Simulation summary

Calculations on rhombohedral Sc₄Pd₂Al in R-3m, No. 166 with PET-OMat-S (machine-learned potential) yield a shear modulus (VRH average) of 22.36 GPa, a Young's modulus (Voigt–Reuss–Hill average) of 61.37 GPa, an elastic stiffness coefficient c11 of 108.3 GPa, an elastic stiffness coefficient c12 of 83.26 GPa, an elastic stiffness coefficient c13 of 56.76 GPa and an elastic stiffness coefficient c33 of 112.1 GPa. With PET-OMat-S (machine-learned potential), we obtain for triclinic In₂Ga₂Al₂N₃AsP₂ in P1, No. 1 a shear modulus (VRH average) of 45.47 GPa, a Young's modulus (Voigt–Reuss–Hill average) of 116.7 GPa, a highest zone-center phonon frequency of the computed cell of 515.5 cm-1, a mixing energy relative to Ga₄Al₂N₃AsP₂ and In₄Al₂N₃AsP₂ in the R3 structure of -49.31 meV atom⁻¹, a ν (Hill average) of 0.283 and a theoretical Vickers hardness (H_v, empirical model) of 6.866 GPa.